First-principles data

r2SCAN+rVV10 with HSE06 band edges predicts that Pt_i in orthorhombic Sb2Se3 in Pnma, no. 62 (under the most favourable growth conditions for the dopant, Δμ_Pt = -0.86 eV relative to the elemental phase) (remark: a lower state may be missing; not checked against measurements) has a charge-state +4 formation energy (EF at the VB maximum) of -0.74 eV, a charge-state +3 formation energy (EF at the VB maximum) of -0.12 eV, a charge-state +2 formation energy (EF at the VB maximum) of 0.38 eV, a charge-state +1 formation energy (EF at the VB maximum) of 1.13 eV, a charge-state 0 formation energy (EF at the VB maximum) of 1.52 eV and a charge-state -1 formation energy (EF at the VB maximum) of 2.68 eV.
optB88-vdW//rev-vdW-DF2 predicts that CO_ads → C_ads + O_ads on Rh(211) (C precoverage = 5.6 nm⁻²) (surface cell area 1.07 nm²) (remark: the same calculation in rev-vdW-DF2 missed its lab check on clean surfaces' barriers; the surface itself rearranges; the layer has a lower arrangement that the search missed; the layer rearranges into a lower form than its reference) has an activation barrier relative to the adsorbed reactant of 2.77 eV and an Ea,rev (from separately adsorbed products) of 1.40 eV.
r2SCAN + T-matrix and Boltzmann transport predicts that F_Se in zinc blende ZnSe (1×10²⁰ cm⁻³ defects in the +1 charge state, F displaced from the lattice site on relaxation, without phonon–carrier scattering) (remark: this method missed its lab check on dopants that give free carriers; rough, as a distortion around the defect is nearly unstable) has a mode-averaged phonon scattering rate at 0.5 THz due solely to defect-induced mass disorder of 0.014 ns⁻¹, a mode-averaged phonon scattering rate at 1 THz due solely to defect-induced mass disorder of 0.25 ns⁻¹, a mode-averaged phonon scattering rate at 1.5 THz due solely to defect-induced mass disorder of 1.5 ns⁻¹, a mode-averaged phonon scattering rate at 2 THz due solely to defect-induced mass disorder of 6.8 ns⁻¹ and a mode-averaged phonon scattering rate at 3 THz due solely to defect-induced mass disorder of 21 ns⁻¹.
r2SCAN+rVV10 gives Pt(MeCp)Me3 adsorbed on chlorinated rutile TiO2(110), with 2.6 terminal Cl and 2.6 bridging Cl per nm² (associative (non-dissociative) adsorption at 0.87 nm⁻²) a distortion energy of the surface on adsorption of 0.27 eV, a deformation energy of the adsorbate of 0.19 eV, an interaction energy between the distorted adsorbate and distorted surface of -1.49 eV and an adsorption energy contribution from nonlocal vdW correlation of -0.70 eV.
r²SCAN gives Sc at the bcc Mo Σ11 (332)[1-10] symmetric tilt boundary (most stable site, solute coverage of 1 atom per 0.93 nm²) a nearest Mo neighbour distance from the Sc solute of 2.79 angstrom, a Bader charge of the Sc solute of 1.44 e and a Voronoi cell volume of the Sc solute of 18.9 Å^3.
HSE06 gives the (S_C–Al_C) defect complex in cubic diamond (C) (charge 0, spin 1/2, about Cs symmetry, nucleus: S with 3 C at 1.71 to 1.72 Å and 1 Al at 2.01 Å, part of the defect and with the most spin) (remark: the isotropic part lacks core polarization) an isotropic hyperfine parameter a for ³³S of 257 MHz and an anisotropic ³³S hyperfine parameter b (A∥ = a + 2b) of 18.9 MHz.
LAK on r2SCAN geometries gives InSb:Te (F-43m, N_Te = 4.5×10²⁰ cm⁻³, 3.12% of Sb sites) (regular array of uncharged dopant atoms, r2SCAN+rVV10-optimized cell of the undoped host, spin-orbit effects omitted) (remark: the same calculation in HSE06 missed its lab check) a Burstein–Moss shift of the undoped host at the same electron concentration in the rigid-band approximation of 0.936 eV, an optical mass for the same number of electrons added to the frozen bands of the undoped host of 0.185 mₑ and an unscreened plasma energy of the undoped host in the rigid-band approximation at the same electron concentration of 1.83 eV.
PBEsol gives Eu-doped antipolar orthorhombic Pbca Hf0.5Zr0.5O2 with 6.25% Eu on the cation sites and 1.56% charge-compensating O vacancies on the O sites (cell and ions relaxed to zero stress, single Hf15Zr15Eu2O63 SQS cell) (remark: not checked against measurements) a relative energy (polar Pca2_1 phase = 0) of -9.3 meV per formula unit.
r²SCAN gives an O atom (bonded to 2 In and 1 Ga at 1.85 to 2.16 Å) in amorphous In-Ga-Zn-O (In:Ga:Zn = 1:3:2) (sample 8, generated by quenching, no defect introduced) (remark: such values missed their lab check; a learned potential made the glass) a C_Q(¹⁷O) of 4.88 MHz and an asymmetry parameter η of the electric field gradient tensor of 0.40.
r2SCAN+rVV10 gives the ligand transfer Cl* + Hacac → acac* + HCl, which hands acac to a top Ga atom (originally bonded to 3 N and 2 Cl) on GaN(0001), with three Cl for every four top Ga atoms (1.05 nm² cell) (remark: not checked against measurements; includes a rearrangement after desorption; other bonds change too; the polar slab has an unscreened field) a desorption energy of the gaseous reaction product of -0.19 eV.
HSE06 gives the (H_i–Mg_Ti) defect complex in tetragonal SrTiO3 in I4/mcm, no. 140 (charge 0, spin 1/2, about C1 symmetry, nucleus: Mg with 6 O at 1.96 to 2.09 Å and 1 H at 2.00 Å, part of the defect, 2.05 Å from the atom with the most spin) (remark: this charge is never the stable one; some of the distortion may be the host's own; the isotropic part lacks core polarization) a ²⁵Mg A-tensor eigenvalue closest to zero of 1.56 MHz, an intermediate-magnitude principal value of the ²⁵Mg hyperfine tensor of 2.33 MHz and a principal value of A(²⁵Mg) with the greatest magnitude of 2.37 MHz.
HSE06 on r2SCAN geometries gives a Zn atom (bonded to 4 O; 2.49 Å from the defect) at interstitial H (charge -1; as a hydroxyl; nearest metals Zn at 2.5 Å, Zn at 2.6 Å, Zn at 2.6 Å, Ga at 2.7 Å and In at 2.7 Å) in amorphous In-Ga-Zn-O (In:Ga:Zn = 2:1:3) (remark: such values missed their lab check; a learned potential made the glass; it may ionize in a larger cell; metals trap two of the electrons, and in HSE06 such forms are almost never as stable as charge +1; the sign means little, as η is near 1) a C_Q (e²qQ/h) of ⁶⁷Zn of -16.2 MHz.